Si(001)/Si$_{4}$O$_{5}$N$_{2}$ interface, Si dangling bond (backed by three Si, a centre of the Pb family) with added SH near the interface, distance from interface 1 into the Si: 0.9 Å by HSE (remark: one site in one model; the passivant also bonds to other atoms; this method missed its lab check) -> isotropic part of the 29Si hyperfine tensor at the atom with the largest spin, charge state +1 -248.8 MHz
reaction [Pd(CH$_{3}$N$_{5}$)(OH)(H$_{2}$O)$_{2}$]⁺ + CH$_{2}$N$_{5}$⁻ ⇌ [Pd(CH$_{2}$N$_{5}$)(CH$_{3}$N$_{5}$)(OH)(H$_{2}$O)] + H$_{2}$O in water, ligand, in any protonation state: 5-aminotetrazolate by r²SCAN-D4/SMD//B3LYP-D4 with 12 explicit outer waters (remark: the same calculation in ωB97M-V/SMD missed its lab check; the method's mean absolute error on like measurements is 2.9 log units) -> log10 of the stability constant at 25 °C 9.4
interstitial H near the interface of pseudomorphic Al0.5Ga0.5N on GaN(0001), 5.1 Å into the GaN from interface 2, the N face, (000-1), of GaN against Al0.5Ga0.5N, bonded to 1 N at charge +1, bonded to 3 Ga at charge -1 by HSE (remark: one site in one model; its depth differs with its charge) -> net spin polarization N↑ − N↓ in charge state +1 0.00 μ_B, H–N bond length, the shortest bond of the H atom, in charge state +1 1.005 Å, IAO partial charge on H (charge state +1) 0.24 e
GaN(0001) with three Cl for every four top Ga atoms, one impact of a neutral 15 eV Ar atom, θ$_{i}$ = 0°, aimed at a spot 0.1 Å from the highest-lying Ga atom, trajectory line 1.78 Å from Cl lying 1.8 Å above the top and 1.85 Å from Cl lying 1.8 Å above the top, T = 0 K, depth counted down from the host's highest atom, negative above it by r²SCAN molecular dynamics (remark: one trajectory, not a mean) -> instantaneous penetration depth of the projectile at 1.3 fs -5.04 Å, instantaneous penetration depth of the projectile at 8.9 fs -4.39 Å, instantaneous penetration depth of the projectile at 16.6 fs -3.74 Å, instantaneous penetration depth of the projectile at 24.8 fs -3.10 Å, instantaneous penetration depth of the projectile at 30.4 fs -2.72 Å, instantaneous penetration depth of the projectile at 34.6 fs -2.48 Å